Calculated properties

We ran r²SCAN on a (100)-oriented surface of Fe8 Tb1 V4 (space group I4/mmm, no. 139) (TbV<sub>2</sub>Fe<sub>2</sub> termination above V) and found that its WF is 4.14 eV.
We ran r²SCAN on a (100)-oriented surface of Al2 Mg9 Sr1 (space group I4<sub>1</sub>/amd, no. 141) (SrMgAl termination above 2 Mg) and found that its WF is 3.28 eV.
We ran r²SCAN on a (111)-oriented surface of A15 Nb<sub>3</sub>Ir (a half-occupied layer of Ir termination above 3 Nb) and found that its WF is 3.81 eV.
When a (101)-oriented surface of Mg1 Nd1 Sn1 (space group I4/mmm, no. 139) (a half-occupied layer of Mg termination above Nd) is calculated with r²SCAN, the WF is 3.03 eV.
When the (0001) surface of Zr5Sb3P (space group P63/mcm) (ending in half a plane of Zr2P over Zr3Sb3) is calculated with r²SCAN, the WF is 3.41 eV.
When a (101)-oriented surface of As2 Co2 Eu1 (space group I4/mmm, no. 139) (As termination above Co) is calculated with r²SCAN, the WF is 4.59 eV.
We ran r²SCAN on a (0001)-oriented surface of Au4 Ca2 La1 Sr1 (space group R-3m, no. 166) (a half-occupied layer of Sr termination above Au) and found that its WF is 2.54 eV.
We ran r²SCAN on a (001)-oriented surface of Ba3 Ga4 Si2 (space group C2/m, no. 12) (Ga termination above Ba and Si) and found that its WF is 2.96 eV.
When a (10-10)-oriented surface of Al2 C1 N1 Ti4 (space group P-3m1, no. 164) (Al (out of Ti<sub>2</sub>Al) termination above 2 Ti (out of Ti<sub>2</sub>Al) and CN) is calculated with r²SCAN, the WF is 4.04 eV.
When a (111)-oriented surface of Cr3 Rh1 (space group Pm-3n, no. 223) (Rh termination above 3 Cr) is calculated with r²SCAN, the WF is 4.08 eV.
We ran r²SCAN on a (10-11)-oriented surface of Ba1 La1 Pt2 Zn2 (space group P-3m1, no. 164) (Ba termination above Zn) and found that its WF is 2.46 eV.
We ran r²SCAN on the (110) surface of Sc2Sb (space group P4/nmm) (ending in ScSb over Sc) and found that its WF is 3.73 eV.